Calculated properties

- zinc-blende InP [F-43m, #216], W at the In position, charge-neutral, 1 unpaired spin: DFT-HSE06 (remark: from a small supercell, whose images affect the defect strongly) on-site force constant of W along the softest direction 18.6 eV/Å², on-site IFC of W (intermediate axis) 19.3 eV/Å², on-site force constant of W along the stiffest direction 19.3 eV/Å²